Simulation summary

| compound | symmetry | method | remark | result |
|---|---|---|---|---|
| TaAs₂(201̄) [C2/m]/Pt₂Si(112) [I4/mmm] stack | - | r2SCAN+rVV10 | - | work of separation 2.23 J/m²; shortest distance across 2.41 Å; contact potential -0.00408 eV |
| Al(111) [Fm3̄m]/Co₂B(101) [I4/mcm] stack | - | r2SCAN+rVV10 | - | work of separation 4.07 J/m²; shortest distance across 2.18 Å; contact potential -0.383 eV |
| Al0.375Ga0.625N/AlN on GaN(0001) | - | HSE06 with spin–orbit coupling | this method failed a lab check: barrier for holes | hole barrier from the first layer into the second 0.259 eV |
| RhSi(100) [P2₁3]/KBr(100) [Fm3̄m] stack | - | r2SCAN+rVV10 | this method failed a lab check: work of separation | work of separation 0.642 J/m² |
| BaTe₃ | P4̄2₁m, tetragonal | hybrid DFT (HSE06) | - | calculated least direct gap 1.60 eV; calculated band gap with spin-orbit coupling 1.40 eV |
| Mo(110) on YTaO4(010) (M′-fergusonite structure) | - | r2SCAN+rVV10 with HSE06 band edges | - | electron barrier 0.858 eV |
| PtO₂(100) [Pnnm]/MoTe₂(0001) [P6₃/mmc] stack, coincidence cell 2 | - | r2SCAN+rVV10 | - | work of separation 0.713 J/m²; shortest distance across 2.59 Å; interface dipole 2.26 eV |
| SrPd₂(100) [Fd3̄m]/HfO₂(001) [P4₂/nmc] stack | - | r2SCAN+rVV10 | - | shortest distance across 2.27 Å; interface dipole -0.650 eV |
| MnFe₃Si₄ | R3, rhombohedral | DFT (r2SCAN) | - | shear modulus 115 GPa; Young's modulus 292 GPa |
| LaZn(111) [Pm3̄m]/CdZnTe₂(001) [P4̄m2] [zincblende (100)] stack, coincidence cell 4 | - | r2SCAN+rVV10 | this method failed a lab check: work of separation | work of separation 1.85 J/m² |
| P42/mnm TaO2(100) on R-3c GaF3(0001) | - | r2SCAN+rVV10 with HSE06 band edges | this method failed a lab check: a barrier's change between two metals on one substrate | electron barrier 0.940 eV; hole barrier 6.82 eV |
| Cu₃Al(001) [Pmmn]/Cu(100) [Fm3̄m] stack, coincidence cell 3 | - | r2SCAN+rVV10 | - | work of separation 3.23 J/m²; shortest distance across 2.39 Å; contact potential 0.193 eV |